{"compound": "reaction Rh(C2H4)2(acac)* → Rh(CH3C(O)CHC(CH2)O)(C2H4)2* + H* on Rh(211) precovered with 7.9 O per nm²", "system": "1.78 nm² cell, acac: acetylacetonate", "method": "rev-vdW-DF2", "remark": "this method missed its lab check on clean surfaces' barriers; the surface itself rearranges", "activation barrier from the adsorbed reactant [eV]": 1.53}
{"compound": "reaction Ru(C2H4)Cp(CO)2* → RuCp(CO)2* + C2H4* on Ru(0001)", "method": "RPBE//rev-vdW-DF2", "remark": "a ligand is bound by another atom than usual; an adsorbate's ring lies on the surface, and has nearly left its metal; the path may rise further; only an estimate, as no saddle converged", "activation barrier from the adsorbed reactant [eV]": 0.79}
{"compound": "reaction RuCp2* → Ru(cyclo[CCHCHCHCH])(Cp)* + H* on Al-terminated RuAl(100) precovered with 16.1 H per nm²", "system": "periodic surface cell of 1.61 square nanometres", "method": "optB88-vdW//rev-vdW-DF2", "remark": "the same calculation in rev-vdW-DF2 missed its lab check on clean surfaces' barriers; the barrier may be too high, as the path starts above the reactants' lowest state; the barrier may be too low, as DFT didn't follow the whole path", "activation barrier from the adsorbed reactant [eV]": 0.93}